First-principles data

Crystal  Symmetry  Case  Functional  Remark  Result
BiSbAs$_2$O$_8$  Pm  uniaxial strain ∥ [001]: +3%  rVV10  -  longest distance from O to its first shell of neighbours 1.755 Å; mean transverse strain -0.638 %
Ta$_2$O$_5$  Cmmm  uniaxial strain ∥ [010]: +1.6%  PBEsol  -  longest distance from O to its first shell of neighbours 2.227 Å; mean transverse strain -0.456 %
Zr3HfO8  Pmm2  +3% uniaxial strain along [001]  r2SCAN  -  longest distance from O to its first shell of neighbours 2.699 Å; mean transverse strain -0.291 %
Li$_2$HfWO$_6$  C2  uniaxial strain ∥ [001]: +1.6%  PBE  -  longest distance from O to its first shell of neighbours 2.161 Å; mean transverse strain 0.070 %
SiO$_2$  C2/c  uniaxial strain ∥ [001]: +3%  PBE  -  longest distance from O to its first shell of neighbours 1.627 Å
ordered LiTa$_{0.5}$Nb$_{0.5}$O$_3$  C2  uniaxial strain ∥ [001]: -1%  PBEsol  -  longest distance from O to its first shell of neighbours 2.073 Å; mean transverse strain -0.026 %
Li$_2$HfO$_3$  C2/m  (001)-plane biaxial strain: +2%  LDA  -  longest distance from O to its first shell of neighbours 2.160 Å; strain normal to the (001) plane -0.675 %
LiCuVO$_4$  Imma  -  PBEsol  -  longest distance from O to its first shell of neighbours 2.174 Å
ordered SnZr$_{0.5}$Ti$_{0.5}$O$_3$  Pmm2  uniaxial strain ∥ [010]: +1.5%  r2SCAN  -  longest distance from O to its first shell of neighbours 2.144 Å; mean transverse strain -0.643 %
ordered Ba$_{0.5}$Sr$_{0.5}$ZrO$_3$  Amm2  (010)-plane biaxial strain: -3%  PBE  -  longest distance from O to its first shell of neighbours 2.115 Å; strain normal to the (010) plane 2.121 %
ordered Sn$_{0.25}$Ge$_{0.25}$Si$_{0.5}$O$_2$  Cmm2  (001)-plane biaxial strain: -2%  r2SCAN  -  longest distance from O to its first shell of neighbours 2.186 Å; strain normal to the (001) plane 1.244 %
perovskite YCrO$_3$  -  (001)-plane biaxial strain: -1.5%  PBEsol  not the ground state  longest distance from O to its first shell of neighbours 2.264 Å; strain normal to the (001) plane 1.516 %
WMoO6  P21/m  -0.75% biaxial strain in the (001) plane  rev-vdW-DF2  -  longest distance from O to its first shell of neighbours 2.000 Å; strain normal to the (001) plane 1.259 %
TiSiO4  Cmmm  +0.75% biaxial strain in the (001) plane  PBEsol  -  longest distance from O to its first shell of neighbours 2.012 Å; strain normal to the (001) plane -0.419 %
γ-Y$_2$Si$_2$O$_7$  -  (001)-plane biaxial strain: -1.5%  PBEsol  -  longest distance from O to its first shell of neighbours 1.643 Å; strain normal to the (001) plane 1.557 %
MgZnCd2O4  Cmc21  -2.4% biaxial strain in the (010) plane  r2SCAN  -  longest distance from O to its first shell of neighbours 2.237 Å; strain normal to the (010) plane 2.935 %
ScBiO3  Cc  -3.6% biaxial strain in the (100) plane  PBEsol  -  longest distance from O to its first shell of neighbours 2.418 Å; strain normal to the (100) plane 2.560 %
LaYNb$_2$O$_8$  C2  (010)-plane biaxial strain: +1.5%  PBEsol  -  longest distance from O to its first shell of neighbours 1.934 Å; strain normal to the (010) plane -1.183 %
MgSn2O5  Cmcm  +2% uniaxial strain along [010]  PBEsol  -  longest distance from O to its first shell of neighbours 2.246 Å; mean transverse strain -0.565 %
VTa$_2$NbO$_8$  Cmm2  (001)-plane biaxial strain: +1%  PBEsol  -  longest distance from O to its first shell of neighbours 2.106 Å; strain normal to the (001) plane -1.018 %
NaAgH$_2$O$_2$  Pma2  (010)-plane biaxial strain: -1.2%  PBEsol  -  longest distance from O to its first shell of neighbours 0.989 Å; strain normal to the (010) plane 1.064 %
CoMnV2O7  C2  +3% uniaxial strain along [010]  PBEsol  -  longest distance from O to its first shell of neighbours 2.206 Å; mean transverse strain -0.931 %
Bi$_4$O$_4$SeTe  C2/m  uniaxial strain ∥ [001]: +3%  PBE  -  longest distance from O to its first shell of neighbours 2.429 Å; mean transverse strain -0.921 %
MnZnO$_2$  Pmc2$_1$  -  PBE  -  longest distance from O to its first shell of neighbours 2.073 Å
InNbO$_2$Te$_2$  P2$_1$  uniaxial strain ∥ [001]: -1%  PBEsol  -  longest distance from O to its first shell of neighbours 1.970 Å; mean transverse strain 0.208 %
ordered Sn$_{0.5}$Si$_{0.5}$O$_2$  P2  (001)-plane biaxial strain: -1%  PBEsol  -  longest distance from O to its first shell of neighbours 1.941 Å; strain normal to the (001) plane 0.532 %
ordered Hf$_{0.75}$Zr$_{0.25}$O$_2$  Amm2  (001)-plane biaxial strain: +0.8%  PBE  -  longest distance from O to its first shell of neighbours 2.087 Å; strain normal to the (001) plane -0.310 %
ZnI$_2$O$_6$  P2$_1$  (001)-plane biaxial strain: -1.5%  r2SCAN  -  longest distance from O to its first shell of neighbours 2.112 Å; strain normal to the (001) plane 1.137 %
Ti$_3$O$_5$  C2/m  (100)-plane biaxial strain: -0.5%  r2SCAN  -  longest distance from O to its first shell of neighbours 2.179 Å; strain normal to the (100) plane 0.613 %
RuNbO$_4$  Cmmm  at 5 GPa  PBE  -  longest distance from O to its first shell of neighbours 2.022 Å; change in volume -2.474 %
monoclinic ZrO2  P21/c  at 12 GPa  PBEsol  -  longest distance from O to its first shell of neighbours 2.196 Å; change in volume -7.682 %
Nb2RuIrO8  Cmmm  -1.5% uniaxial strain along [010]  PBE  -  longest distance from O to its first shell of neighbours 2.038 Å; mean transverse strain 0.250 %